| Formula | Symmetry | System | experiment | Theory | Optical absorption threshold at 10 per micron [eV] | Reflectivity R(λ = 589 nm) [%] | RI at 589 nm | 589 nm extinction coefficient | RI at 193 nm | 193 nm extinction coefficient |
|---|---|---|---|---|---|---|---|---|---|---|
| Al3BNP3 | Cm, #8 | -1% biaxial strain in the (010) plane | - | revM06 | 4.309 | 21.15 | 2.703 | 0.000 | 3.806 | 1.780 |
| tellurium disulfide (TeS2) | P4_12_12, #92 | - | - | SCAN | 1.537 | 41.76 | 4.156 | 1.400 | 1.136 | 1.498 |
| CdHfF6 | P4/mmm | P4/mmm order with 33% unlike pairs | - | DFT-HSE06 | 7.657 | 2.566 | 1.381 | 0.000 | 1.515 | 0.022 |
| cyclohexasulfur (sulfur) | - | -2.25% biaxial strain in the (11-20) plane | unstrained S (Fddd): refractive index 2.038 (native sulphur) | DFT (LDA) | 2.868 | 22.41 | 2.798 | 0.019 | 1.816 | 0.517 |
| Al4N3P | Cm, #8 | - | - | DFT-HSE06 | 4.654 | 17.41 | 2.432 | 0.012 | 2.941 | 1.344 |
| cubic inverse perovskite Ca3GeO | - | +3% biaxial strain in the (001) plane, other dimensions held | - | DFT-HSE06 | 1.605 | 36.02 | 3.577 | 1.190 | 0.843 | 1.266 |
| monoclinic TaBiBa2O6 | - | - | - | CAM-B3LYP | 6.830 | 10.79 | 1.978 | 0.000 | 2.411 | 0.004 |
| PbIn2F4 | I4/mmm, #139 | - | - | GW (G0W0@PBEsol) | 3.315 | 16.66 | 2.379 | 0.000 | 1.263 | 1.002 |
| ordered GaP0.6As0.4 | C2, #5 | - | - | DFT-r2SCAN | 2.660 | 32.47 | 3.646 | 0.114 | 1.485 | 2.962 |
| AlCsSe2 | Immm, #71 | at 8 GPa | - | TPSSh | 4.398 | 16.05 | 2.337 | 0.000 | 2.908 | 1.389 |
| TlLi2AsS4 | I-42m, #121 | +1.5% biaxial strain in the (100) plane | - | TASK | 3.838 | 15.02 | 2.265 | 0.000 | 2.366 | 1.268 |
| Ba2SrIn3Ge3H3 | R3 | on the lattice of Ba2SrIn3Sn3H3 | - | DFT-r2SCAN | 1.046 | 47.88 | 4.435 | 2.120 | 0.752 | 1.590 |